Simulation summary

## hexagonal Ti$_4$GaAlN$_2$ (space group P$\bar{6}$m2, no. 187)
r²SCAN results
density of states within about 0.2 eV of the Fermi level: 0.421 states/eV per atom

## Ti2MoNi (space group P4/mmm), on the lattice of Ti2MoPd
revTPSS results
density of states within about 0.2 eV of the Fermi level: 0.972 states/eV per atom
mean Fermi velocity: 2.952 10⁵ m/s